Crystal	System	Method	Remark	Defect relaxation volume in charge state +1 at EF = E_VBM [Å^3]	Relaxation volume (charge state +1, electron reservoir at the CBM) [Å^3]
4H-carborundum	Mo interstitial defect, in the lowest form on its migration path	HSE06	a rival form or path lies close; not checked against measurements	14.5	14.9